First-principles data

r2SCAN+rVV10 predicts that initially bare cubic TaN(100), after replacing 1.3 N per nm² by O (lateral cell area of 0.77 nm²) (remark: a rebuilt layer, which a real surface needn't reach; from a provisional projection; r2SCAN+rVV10's magnetism here may be an artefact; the starting surface has a lower form) has an initial mean ICOHP of intact Ta–N backbonds, surface Ta later bonded to 1 added O of -3.91 eV and an average Ta-N back-bond ICOHP after surface modification (unbroken bonds, surface Ta with 1 added O) of -3.97 eV.

r2SCAN+rVV10 predicts that AlN(10-10), with one OH on each top Al and one H on each top N, after replacing 2.2 OH per nm² by Cl (0.93 nm² cell) (remark: from a provisional projection; the starting surface has a lower form) has an initial mean ICOHP of intact Al–N backbonds, surface Al later bonded to 1 added Cl of -5.43 eV and an average Al-N back-bond ICOHP after surface modification (unbroken bonds, surface Al with 1 added Cl) of -5.42 eV.